Simulation summary

1. B2 MnZn (Pm-3m), neutral Mn vacancy, Mn-rich: r²SCAN E_form 0.68 eV
2. LaPdSb₂ (No. 129), neutral lanthanum monovacancy, lanthanum-rich environment: r2SCAN+rVV10 E_form 4.62 eV
3. Sb₁₆Se₃ (No. 166), neutral selenium monovacancy, 6c site (0, 0, 0.36), under Se-rich conditions: r2SCAN+rVV10 (remark: ends as Sb on Se's site beside a vacancy of Sb) E_form 1.04 eV
4. NdNi₂Al₃ (No. 191), neutral nickel monovacancy, nickel-rich environment: r²SCAN E_form 1.43 eV
5. SnMoO₄ (No. 109), neutral oxygen monovacancy, 8b position, fractional coordinates (0, 0.19, 0.25), oxygen-rich conditions: r²SCAN E_form 4.48 eV
6. B2 IrAl (No. 221), neutral iridium monovacancy, iridium-rich environment: r²SCAN E_form 0.81 eV
7. Sr2Pt2In (C2/c), neutral Sr vacancy, Sr-rich: r²SCAN E_form 2.59 eV
8. Ni₂Ga₃ (No. 164), neutral gallium monovacancy, 2d (1/3, 2/3, z) with z = 0.64, Ga-rich chemical potentials: r²SCAN (remark: ends as Ni on Ga's site beside a vacancy of Ni) E_form 2.04 eV
9. Sr₂GaMoO₆ (No. 14), neutral strontium monovacancy, strontium-rich environment: r2SCAN+U E_form 5.64 eV
10. GaAl₇N₈ (No. 8), neutral aluminum monovacancy, 4b position, fractional coordinates (0.33, 0.25, 0.17), aluminum-rich conditions: r²SCAN E_form 9.52 eV
11. Sc3RuC4 (Immm), neutral C vacancy, C-rich: r²SCAN E_form 1.68 eV
12. Co₃O₄ (cobalt(II,III) oxide) (No. 227), neutral oxygen monovacancy, oxygen-rich environment: r2SCAN+U E_form 4.58 eV
13. wurtzite zinc oxide (No. 186), neutral oxygen monovacancy, oxygen-rich environment: r²SCAN E_form 4.10 eV
14. Ni₂Cu₈Au (No. 12), neutral nickel monovacancy, nickel-rich environment: r²SCAN E_form 1.11 eV
15. LiEu₄B₃N₆ (No. 229), neutral europium monovacancy, europium-rich environment: r²SCAN E_form 1.74 eV
16. LaCuSb2 (P4/nmm), neutral Sb vacancy, site 2b at 0.75 0.25 0.5, Sb-rich: r2SCAN+rVV10 E_form 1.32 eV